{"formula": "cubic ordered Mg₀.₅Zn₀.₅La", "sg": "No. 225", "xc": "HISS", "lowest zone-center optical phonon frequency (negative if imaginary) [1/cm]": 89.50}
{"formula": "Ca3Mg", "sg": "Pm-3m", "xc": "WC", "average DOS within approximately ±0.2 eV of the Fermi level [states/eV per atom]": 1.233}